Crystal & System & Theory & Remark & Quadrupole coupling C_Q of ⁶⁷Zn [MHz] \\
\hline
a-In-Zn-O (cation ratio In:Zn = 1:2) & Zn atom (bonded to 4 O; 3.69 Å from the defect) at an O vacancy holding two H (charge +2; as one H on metal and a hydroxyl; the missing O was bonded to 2 In and 2 Zn; nearest metals Zn at 1.9 Å, In at 2.4 Å, Zn at 2.7 Å, In at 2.7 Å and Zn at 3.1 Å) & HSE06 on r2SCAN geometries & such values missed their lab check; a learned potential made the glass; the sign means little, as η is near 1 & -14.9 \\